DFT results

Crystal & Symmetry & Case & Method & Result \\
\hline
NbPd9Al2 intermetallic & P4/mmm & neutral Vac(Pd) center (site 2 of 4), calculated in a cell of 48 atoms & DFT (PBEsol) & density of electronic states g(E) within roughly 0.4 eV on either side of the Fermi level 0.454 states/eV per atom \\
palladium silver telluride Pd5Ag2Te & I4mm & - & r²SCAN+D3(BJ) & density of electronic states g(E) within roughly 0.4 eV on either side of the Fermi level 0.419 states/eV per atom \\
RuRhAl12 intermetallic & Amm2 & neutral Vac(Al) center (next to 9 Al, 1 Rh and 1 Ru), calculated in a cell of 28 atoms & BEEF-vdW & density of electronic states g(E) within roughly 0.4 eV on either side of the Fermi level 0.298 states/eV per atom \\
strontium lanthanum titanium oxide SrLa3Ti4O12 & Pmm2 & - & DFT (PBEsol) & density of electronic states g(E) within roughly 0.4 eV on either side of the Fermi level 0.373 states/eV per atom \\
ordered PtS0.2Se0.8Te & P3m1 & neutral Cu(i) center, calculated in a cell of 45 atoms & r²SCAN+rVV10 & density of electronic states g(E) within roughly 0.4 eV on either side of the Fermi level 0.365 states/eV per atom \\
Nb5AlSn2 intermetallic & I4/mcm & - & DFT (PBEsol) & density of electronic states g(E) within roughly 0.4 eV on either side of the Fermi level 0.637 states/eV per atom \\
ordered Hf2Zr1.5Ti1.5Rh & R-3m & - & DFT (PBEsol) & density of electronic states g(E) within roughly 0.4 eV on either side of the Fermi level 1.126 states/eV per atom \\
ordered Mo3Sb0.5As0.5 & Pm-3 & - & WC & density of electronic states g(E) within roughly 0.4 eV on either side of the Fermi level 0.709 states/eV per atom \\
lanthanum platinum aluminum silicide La2Pt4Al3Si & P-4m2 & - & r²SCAN+rVV10 & density of electronic states g(E) within roughly 0.4 eV on either side of the Fermi level 0.558 states/eV per atom \\
rhombohedral BaBiO3 & R-3 & Ag(Bi) center (site 2 of 2), sublattice concentration 1/6 & DFT (PBEsol) & density of electronic states g(E) within roughly 0.4 eV on either side of the Fermi level 0.175 states/eV per atom \\
MnCo2Ge & Fm-3m & Cd substituting for Mn, 25% Cd & DFT (LDA) & density of electronic states g(E) within roughly 0.4 eV on either side of the Fermi level 0.618 states/eV per atom; spin polarisation in the vicinity of the Fermi level 23.19 %; total spin magnetic moment of the cell 14.93 μ_B; largest atomic spin magnetic moment 2.749 μ_B \\
Sc5Co2Au intermetallic & Fmmm & - & r²SCAN+rVV10 & density of electronic states g(E) within roughly 0.4 eV on either side of the Fermi level 0.957 states/eV per atom \\
MoIr7 & Fm-3m & Ni substituting for Ir (next to 10 Ir and 2 Mo), 1 in 28 & DFT (PBEsol) & density of electronic states g(E) within roughly 0.4 eV on either side of the Fermi level 0.816 states/eV per atom \\
vanadium tin oxide V3SnO8 & P2 & - & hybrid DFT (HSE06) & density of electronic states g(E) within roughly 0.4 eV on either side of the Fermi level 0.001 states/eV per atom; largest atomic spin magnetic moment 0.892 μ_B \\
L12 PdCu3 & Pm-3m & Hf substituting for Pd, 1 in 8 & DFT (r2SCAN) & density of electronic states g(E) within roughly 0.4 eV on either side of the Fermi level 0.363 states/eV per atom \\
TiMoCu & P4/nmm & Ta substituting for Ti, 1 in 8 & HSE12 & density of electronic states g(E) within roughly 0.4 eV on either side of the Fermi level 0.342 states/eV per atom \\